DFT results

Task: estimate the r²SCAN+U result for LuTiO3 in Pnma.
Answer: other spins edge below the valence band top 3.08 eV and other spins edge above the conduction band bottom 0.58 eV